Computed values

crystal & symmetry & case & theory & remark & result \\
\hline
Hg$_2$BeTe$_3$ & Cmc2$_1$ & - & r2SCAN and r2SCAN+rVV10 & signs depend on the cell's orientation & electronic contribution to the Pockels coefficient r$_{33}$ -6.53 pm/V; electronic contribution to the Pockels coefficient r$_{13}$ 2.59 pm/V; electronic contribution to the Pockels coefficient r$_{23}$ 2.93 pm/V; electronic contribution to the Pockels coefficient r$_{51}$ 2.72 pm/V; electronic contribution to the Pockels coefficient r$_{42}$ 3.09 pm/V \\
V$_4$SiTe$_4$S$_4$ & F$\bar{4}$3m & - & r2SCAN meta-GGA & - & mean on-site force constant Φ$_{ii}$ of V 173 N/m; mean on-site force constant Φ$_{ii}$ of Si 189 N/m; mean on-site force constant Φ$_{ii}$ of Te 120 N/m; mean on-site force constant Φ$_{ii}$ of S 145 N/m \\
ScSnSe$_3$ & Cmc2$_1$ & - & HSE06 with spin–orbit coupling & - & thermoelectric power of the undoped crystal at 300 K 2 μV K⁻¹; thermoelectric power of the undoped crystal at 600 K 3 μV K⁻¹; thermoelectric power of the undoped crystal at 900 K 4 μV K⁻¹ \\
WMo$_3$Te$_2$Se$_6$ & P3m1 & T = 300 K & r2SCAN+rVV10 & - & 50% quantile of the κ$_L$-weighted phonon frequency distribution for a 100 nm grain size 81 1/cm; 90% quantile of the κ$_L$-weighted phonon frequency distribution for a 100 nm grain size 130 1/cm \\
MgTiNi2Sb2 & I-42d & holes & HSE06 with spin–orbit coupling & - & largest ratio of power factor to scattering time at 300 K with a thermopower of at least 100 μV/K in magnitude 6.3 ×10¹⁰ W/(m K² s) \\
BaAlSiH & P3m1 & holes & HSE06 with spin–orbit coupling & - & absolute Seebeck coefficient S(T = 900 K) at doping level N = 1e+18 cm⁻³ 667 μV K⁻¹; absolute Seebeck coefficient S(T = 900 K) at doping level N = 1e+19 cm⁻³ 516 μV K⁻¹; absolute Seebeck coefficient S(T = 900 K) at doping level N = 1e+20 cm⁻³ 325 μV K⁻¹; absolute Seebeck coefficient S(T = 900 K) at doping level N = 1e+21 cm⁻³ 170 μV K⁻¹ \\
Er$_4$Sb$_3$ & I$\bar{4}$3d & - & r2SCAN meta-GGA & - & phonon cutoff energy 20 meV \\
kesterite-type CZGeS & - & - & r2SCAN with spin–orbit coupling & The undoped crystal's own electrons and holes change the coefficient by 10 μV/K or more up to 10¹⁸ per cm³ at 900 K, and the second set's often at heavier doping and lower temperature too. Those values hang on the gap, and on giving electrons and holes the same relaxation time. r2SCAN usually makes a gap too narrow. HSE06 gives these bands a gap of 1.91 eV & intrinsic Seebeck coefficient at 600 K with DOS scattering -823 μV K⁻¹; intrinsic Seebeck coefficient at 900 K with DOS scattering -539 μV K⁻¹ \\